First-principles data

r2SCAN+U predicts that the (100) surface of Fe10O11 [P-1] (ending in O over Fe and FeO, from the bulk band edges) has an ionisation energy of 4.26 eV.
r2SCAN with HSE06 band edges gives substitutional Pr on the Ce site (Pr<sub>Ce</sub>) in CeSiO<sub>4</sub> [I4<sub>1</sub>/amd] (remark: further charges may be stable) a ZPL energy for electron capture by the 0 charge state of 2.73 eV, a relaxation energy E<sub>rel</sub> (electron capture, initial charge 0) of 0.72 eV, a mean phonon energy E<sub>ph</sub> for capture of an electron by the 0 charge state of 63 meV, a lower-bound estimate of the Huang–Rhys parameter S for electron trapping in charge state 0 of 11.5, a classical energy barrier to non-radiative electron capture by the defect in charge state 0 of 1.40 eV and a photoluminescence peak energy for radiative recombination of a conduction-band electron with the defect in charge state 0 of 2.01 eV.